- reduced-density amorphous InGaZnO4 (ρ = 4.75 g cm⁻³), Zn atom (neighbours O at 1.93, 1.94 and 2.02 Å; H at 1.78 and 1.80 Å; nearest metal Zn at 2.83 Å; 1.78 Å from the defect) at an O vacancy holding two H (charge +1; as two H on metals; the missing O was bonded to 1 In and 3 Zn; nearest metals Zn at 1.8 Å, In at 2.0 Å, Zn at 2.1 Å, Zn at 3.0 Å and Zn at 3.1 Å): HSE06 on r²SCAN geometries (remark: a learned potential made the glass; the structure isn't a minimum in HSE06; the isotropic part lacks core polarization; this form is never the stable one in HSE06) zinc-67 isotropic hyperfine constant -46.1 MHz, zinc-67 principal hyperfine parameter A of smallest magnitude -30.1 MHz, principal ⁶⁷Zn hyperfine coupling constant of intermediate magnitude -48.3 MHz, ⁶⁷Zn hyperfine principal value (largest in magnitude) -60.0 MHz